Q: What does r²SCAN+rVV10 give for sulfur-site phosphorus (P_S) (site 1 of 2) in ordered InSe₀.₅S₀.₅ in R3m (sublattice concentration 1/8) (remark: doubtful: it includes the strain energy of another functional's geometry)?
A: The ΔE_sub is 2.03 eV.

Task: estimate the GGA-PBEsol result for bismuth-site tin (Sn_Bi) in lithium hexafluorobismuthate in R-3 (sublattice concentration 1/4) (remark: doubtful: it includes the strain energy of another functional's geometry).
Answer: ΔE_sub -0.45 eV

Q: What does MACE-MPA-0 (machine-learned potential) give for germanium-site boron (B_Ge) in Ge₂SiN₄ in I-42d (sublattice concentration 1/8)?
A: The ΔE_sub is -0.23 eV.

Task: estimate the SevenNet-l3i5 (machine-learned potential) result for Ti substituting for Hf in HfZrN2 in P-3m1 (1 in 8).
Answer: ΔE_sub 0.53 eV

Task: estimate the r²SCAN result for Mn substituting for Ti in TiVSi4 in C2 (1 in 6) (remark: doubtful).
Answer: ΔE_sub 1.84 eV

Task: estimate the PET-OMat-S (machine-learned potential) result for S substituting for Ge (next to 3 Ge and 1 Si) in SiGe in P21/m (under +2% of biaxial strain in the (001) plane ({110} on the underlying cubic axes), 1 in 16).
Answer: ΔE_sub 1.00 eV

Q: What does LDA give for Br substituting for Se in NbWSe2Te2 in P-6m2 (1 in 8) (remark: doubtful: it includes the strain energy of another functional's geometry)?
A: The ΔE_sub is 0.50 eV.

Task: estimate the PET-OMAD-S (machine-learned potential) result for tin-site gold (Au_Sn) (site 2 of 2) in ordered PbSn₂Se₁.₅Te₁.₅ in P2/m (sublattice concentration 1/8).
Answer: ΔE_sub 1.10 eV

Task: estimate the rev-vdW-DF2 result for Se substituting for Cl (1-fold site) in ZrCl4 in P-1 (1 in 24) (remark: doubtful: it relaxed to a cell whose proportions differ from the given one's by over 8%).
Answer: ΔE_sub 2.96 eV

Q: What does LDA give for arsenic-site tellurium (Te_As) (next to 4 Ga) in ordered In₀.₅Ga₀.₅P₀.₅As₀.₅ in R3m (sublattice concentration 1/8) (remark: doubtful: it includes the strain energy of another functional's geometry)?
A: The ΔE_sub is 0.61 eV.

Q: What does GGA-PBEsol give for silicon-site phosphorus (P_Si) (site 3 of 3) in barium silicide in Pnma (sublattice concentration 1/16)?
A: The ΔE_sub is -0.29 eV.

Task: estimate the GGA-PBE result for sulfur-site arsenic (As_S) in calcium monosulfide in R-3m (1-in-16 doping, with +1.2% equibiaxial strain parallel to (111)).
Answer: ΔE_sub 3.38 eV

Q: What does GGA-PBE give for cobalt-site ruthenium (Ru_Co) in B2 cobalt monosilicide (sublattice concentration 1/16)?
A: The ΔE_sub is -0.04 eV.

Q: What does PET-OMAD-S (machine-learned potential) give for tungsten-site bismuth (Bi_W) in a sheet of tungsten(IV) selenide (sublattice concentration 1/12)?
A: The ΔE_sub is 4.01 eV.

Q: What does PBE+D3(BJ) give for chlorine-site sulfur (S_Cl) in Ca₂AsCl in P3m1 (sublattice concentration 1/9)?
A: The ΔE_sub is 1.48 eV.

Q: What does PET-OMAD-S (machine-learned potential) give for zinc-site bismuth (Bi_Zn) in zinc tin diarsenide in P-4m2 (sublattice concentration 1/8)?
A: The ΔE_sub is 1.77 eV.